Computed values

When CaIrRhO6 (space group P-31m) is calculated with SevenNet-l3i5 (machine-learned potential), the K0 is 84 GPa.

When ordered SrNi2Mg1.5Zn1.5 (space group P2/m, no. 10) is calculated with PET-OMat-S (machine-learned potential), the K0 is 60 GPa.

We ran r2SCAN on Cr3Sn (space group Pm-3n) (on the lattice of Mo3Sn) and found that its K0 is 99 GPa.

We ran r2SCAN on ScPd5Al4 (space group P4/mmm) and found that its K0 is 155 GPa.

When MnPtCoAl (space group F-43m, no. 216) is calculated with PBEsol, the K0 is 204 GPa.

When Ti2Te (space group P63/mmc, no. 194) is calculated with PBEsol, the K0 is 104 GPa.

When SrPd2GaAl (space group I-4m2, no. 119) is calculated with r2SCAN, the K0 is 79 GPa.

We ran SevenNet-l3i5 (machine-learned potential) on Co3Pt8 (space group C2/m, no. 12) and found that its K0 is 234 GPa.

When Fe2Ni9Sn (space group P4/mmm, no. 123) is calculated with rVV10, the K0 is 177 GPa.

As measured, ZnTe (F-43m) has a bulk modulus of 51 GPa (zincblende). We ran PBEsol on sphalerite ZnTe and found that its K0 is 51 GPa.

When Ti6Ge2Ta (space group P-62m) is calculated with r2SCAN, the K0 is 126 GPa.

We ran r2SCAN on Zr2RuGe2 (space group P4/mbm) and found that its K0 is 166 GPa.

When Ga6C3N2 (space group R-3m, no. 166) is calculated with MACE-MPA-0 (machine-learned potential), the K0 is 139 GPa.

We ran rev-vdW-DF2 on Ag2N2C2SO (space group Pm) and found that its K0 is 15 GPa.

When ordered Mg0.4Cd0.2Zn0.4Se (space group I-4m2, no. 119) (fixed Mg2CdZn2S5 cell) is calculated with SevenNet-0 (machine-learned potential), the K0 is 92 GPa.

When Ca3AsBrCl2 (space group P4/mmm, no. 123) is calculated with BEEF-vdW, the K0 is 35 GPa.

We ran PET-OMat-S (machine-learned potential) on YRu2Cu3 (space group P6/mmm, no. 191) and found that its K0 is 137 GPa.

We ran MACE-MPA-0 (machine-learned potential) on ordered Ba0.5Ca0.5CoSi (space group P4mm, no. 99) (remark: doubtful: it relaxed to a cell whose proportions differ from the given one's by over 8%) and found that its K0 is 37 GPa.

We ran PBEsol on Sc4Sb2PTe (space group P4/mmm, no. 123) and found that its K0 is 79 GPa.

We ran SevenNet-l3i5 (machine-learned potential) on Sc4Bi3S (space group Cmmm, no. 65) and found that its K0 is 77 GPa.

In experiments on PuS (Fm-3m), the bulk modulus is 119 GPa. When B2 PuS is calculated with PBEsol, the K0 is 94 GPa.

When antifluorite Li2Te (space group Fm-3m, no. 225) is calculated with optB88-vdW, the K0 is 27 GPa.

We ran PBEsol on BaIn2 (space group Imma, no. 74) and found that its K0 is 36 GPa.

We ran r2SCAN on Ni5Sn2 (space group P4/mmm, no. 123) and found that its K0 is 157 GPa.